Pb$_2$SnSeTe$_2$ (11$\bar{2}$0) surface (P$\bar{3}$m1, No. 164), 6.6 Å thick layer | r²SCAN | E$_{vac}$ − E$_F$ 4.30 eV
NiVF (11$\bar{2}$0) surface (R3m, No. 160), 6.6 Å thick layer | PBE | E$_{vac}$ − E$_F$ 3.91 eV
CuCo$_2$ (001) surface (P2/m, No. 10), 6.1 Å thick layer | PBEsol | E$_{vac}$ − E$_F$ 5.03 eV
WTe$_2$, neutral missing tungsten atom in a sheet, 36 atoms per supercell | PBEsol | E$_{vac}$ − E$_F$ 4.40 eV
WNbGe$_2$Si$_2$ (010) surface (Cm, No. 8), 6.6 Å thick layer | PBEsol | E$_{vac}$ − E$_F$ 4.57 eV
Ni$_2$B (101) surface (I4/mcm, No. 140), 6.4 Å thick layer | PBE | E$_{vac}$ − E$_F$ 4.87 eV
ZrTe$_5$ (Cmcm, No. 63), two-dimensional crystal, 3-layer | PBE+D3(BJ) | E$_{vac}$ − E$_F$ 4.36 eV
FeF2 (P42/mnm), (001) surface, 4.2 Å film | PBEsol (remark: not the ground state) | E$_{vac}$ − E$_F$ 4.10 eV
L10 FeNi (110) surface (P4/mmm, No. 123), 5.2 Å thick layer | PBEsol | E$_{vac}$ − E$_F$ 4.78 eV
NiPtFe$_2$ (110) surface (Pmmm, No. 47), 8.5 Å thick layer | PBEsol | E$_{vac}$ − E$_F$ 5.13 eV
In, (001)-oriented film, thickness ≈ 12 Å, Mg substituted for the outermost In | PBEsol | E$_{vac}$ − E$_F$ 3.40 eV
WMoC (P3m1), (11-20) surface, 6.1 Å film | PBEsol | E$_{vac}$ − E$_F$ 4.30 eV
MoCrAs$_2$I$_2$, two-dimensional crystal | optB88-vdW (remark: doubtful: the cells may differ in a second way, such as a distortion that only some of them made, so their differences needn't come from the stated change) | E$_{vac}$ − E$_F$ 4.32 eV
NiCuAl3 (P-3m1), (11-20) surface, 4.1 Å film | PBEsol | E$_{vac}$ − E$_F$ 4.64 eV
Ni$_6$Ge$_2$P (10$\bar{1}$0) surface (P$\bar{6}$2m, No. 189), 5.3 Å thick layer | PBEsol | E$_{vac}$ − E$_F$ 4.86 eV
CoRuSi$_2$ (001) surface (P2$_1$, No. 4), 4.6 Å thick layer | r²SCAN | E$_{vac}$ − E$_F$ 4.54 eV
Al$_2$Mg (010) surface (Cmmm, No. 65), 6.3 Å thick layer | PBE | E$_{vac}$ − E$_F$ 3.92 eV
AuCu3-type Ga$_3$Lu (111) surface, 7.2 Å thick layer | r²SCAN | E$_{vac}$ − E$_F$ 4.16 eV
TiSi, (100)-oriented film, thickness ≈ 7 Å, Hf substituted for the outermost Ti | PBEsol | E$_{vac}$ − E$_F$ 3.70 eV
CuZrSiAs (100) surface (P4/nmm, No. 129), 3.6 Å thick layer | RPBE | E$_{vac}$ − E$_F$ 4.51 eV
NbAs$_2$ (100) surface (C2/m, No. 12), 12.3 Å thick layer | PBE | E$_{vac}$ − E$_F$ 4.67 eV
Pt$_2$Si (101) surface (I4/mmm, No. 139), 9.8 Å thick layer | PBE | E$_{vac}$ − E$_F$ 5.09 eV; vs experiment: Pt2Si (I4/mmm): work function = 5.6 eV (approximate mid-value of reported values)
MoVN$_2$ (11$\bar{2}$0) surface (P6$_3$/mmc, No. 194), 5.6 Å thick layer | r²SCAN | E$_{vac}$ − E$_F$ 3.94 eV
BiCuOTe (100) surface (P4/nmm, No. 129), 6.0 Å thick layer | PBEsol (remark: doubtful) | E$_{vac}$ − E$_F$ 3.64 eV
Pt$_2$ZrSe$_3$Te$_3$, selenium-site antimony (next to 2 Pt and 1 Zr) in a sheet, x_Sb = 16.7% | LDA (remark: doubtful) | E$_{vac}$ − E$_F$ 4.95 eV
FeB, (001)-oriented film, with a thickness of about 8 Å | PBEsol | E$_{vac}$ − E$_F$ 4.84 eV
W2CSi (P-6m2), (11-20) surface, 7.4 Å film | r²SCAN | E$_{vac}$ − E$_F$ 4.47 eV
rock-salt SnSe (110) surface (Fm$\bar{3}$m, No. 225), 18.9 Å thick layer | LAK (remark: doubtful: the k-mesh, or the interpolation on it, may be too coarse) | E$_{vac}$ − E$_F$ 3.96 eV; vs experiment: SnSe (Pnma): work function = 3.9 eV
Pt3NiAl6 (P3m1), (11-20) surface, 8.3 Å film | r²SCAN | E$_{vac}$ − E$_F$ 4.82 eV
VS$_2$, two-dimensional crystal | r²SCAN (remark: doubtful) | E$_{vac}$ − E$_F$ 5.52 eV
MoGeSi (010) surface (P2$_1$/m, No. 11), 5.1 Å thick layer | PBE | E$_{vac}$ − E$_F$ 4.57 eV
InBi, (100) film, about 12 Å thick, with As for the outermost Bi | PBE | E$_{vac}$ − E$_F$ 4.15 eV